{"formula": "gallium zinc oxide (amorphous, 2 Ga per 1 Zn)", "case": "Ga atom (neighbours O at 1.80, 1.86 and 1.92 Å; H at 1.65 Å; nearest metal Zn at 3.06 Å; 1.65 Å from the defect) at an O vacancy holding one H (charge +1; as H on metal; the missing O was bonded to 2 Ga and 1 Zn; nearest metals Zn at 1.9 Å, Ga at 2.0 Å, Ga at 2.5 Å, Ga at 3.1 Å and Ga at 3.2 Å)", "xc": "LAK ΔSCF on r2SCAN geometries", "remark": "not checked against measurements; a learned potential made the glass; without the cell's charged background, about 0.2 eV higher per unit of positive charge", "XPS chemical shift ΔEb of the Ga 2p level relative to its mean in the defect-free film [eV]": 0.40}
{"formula": "amorphous Ga2O3", "case": "Ga atom (with a share of the trapped electrons; neighbours O at 1.91, 1.93 and 2.02 Å; nearest metal Ga at 2.40 Å; 1.63 Å from the defect) at an O vacancy holding one H (charge -1; as H on metal; the missing O was bonded to 3 Ga; nearest metals Ga at 1.6 Å, Ga at 1.9 Å, Ga at 2.1 Å, Ga at 3.2 Å and Ga at 3.4 Å)", "xc": "r2SCAN ΔSCF", "remark": "not checked against measurements; a learned potential made the glass; metals trap two of the electrons; without the cell's charged background, about 0.2 eV higher per unit of positive charge", "XPS chemical shift ΔEb of the Ga 2p level relative to its mean in the defect-free film [eV]": -0.39}